Simulation summary

BaMgNiF6 in P-31c
functional: r²SCAN+U
CBM effective mass: 32.00 m₀

Sr2TbInS5 in Cmc21
functional: DFT-r2SCAN
CBM effective mass: 0.42 m₀

ZnNiF₄ in C2/c
functional: r²SCAN+U
CBM effective mass: 0.49 m₀

SiO2 in C2/c
functional: DFT-r2SCAN
CBM effective mass: 0.55 m₀
experimental value: SiO2 (amorphous): electron mass 0.5 m_e (film, tunnelling effective mass, thermally grown thin oxide, Fowler-Nordheim tunnelling)

Dy₂OSeF₂ in P6₃/m
functional: DFT-r2SCAN
CBM effective mass: 2.80 m₀

Sr₄MnTaO₈ in Cmmm
functional: r²SCAN+U
CBM effective mass: 1.60 m₀

K₅InBr₆ in C2/m
functional: r²SCAN+rVV10
CBM effective mass: 0.90 m₀

CrSn2F6 in P-1
functional: r²SCAN+U+rVV10
CBM effective mass: 0.70 m₀

KHg(OCN)₃ in Pnma
functional: DFT-r2SCAN
CBM effective mass: 5.50 m₀

ordered Rb₀.₄Na₀.₆Br in C2/m
functional: r²SCAN+rVV10
CBM effective mass: 0.37 m₀

Rb2LiSbCl6 in Fm-3m
functional: r²SCAN+rVV10
CBM effective mass: 0.73 m₀

C₁₂H₁₆CaCl₂N₄O₄ in C2/c
functional: r²SCAN+rVV10
CBM effective mass: 14.00 m₀

TlFe₂AuCl₈ in P-1
functional: r²SCAN+U+rVV10
CBM effective mass: 18.00 m₀

Mg₃MoN₄ in Pmn2₁
functional: DFT-r2SCAN
CBM effective mass: 3.50 m₀

Na₃TaSeS₃ in R3m
functional: r²SCAN+rVV10
CBM effective mass: 2.80 m₀

BaAmO₃ in Imma
functional: DFT-r2SCAN
CBM effective mass: 2.60 m₀

SrSiN₂ in P2₁/c
functional: DFT-r2SCAN
CBM effective mass: 0.46 m₀

ordered Ba₁.₅Ca₀.₅TcN₃ in P-3m1
functional: DFT-r2SCAN
CBM effective mass: 1.40 m₀

LiGeSe₂ in P-1
functional: DFT-r2SCAN
CBM effective mass: 0.40 m₀

Rb₃UPu₂Se₆ in C2/m
functional: r²SCAN+rVV10
CBM effective mass: 11.00 m₀

C₁₀H₈Cl₂CoN₂ in P-1
functional: r²SCAN+rVV10
CBM effective mass: 17.00 m₀

C₅H₆AgNO₃ in P2₁
functional: r²SCAN+rVV10
CBM effective mass: 2.90 m₀

K2ZnTiSe4 in I-4
functional: r²SCAN+rVV10
CBM effective mass: 1.00 m₀

ordered K₀.₅Na₁.₅PaS₃ in C2/m
functional: DFT-r2SCAN
CBM effective mass: 7.50 m₀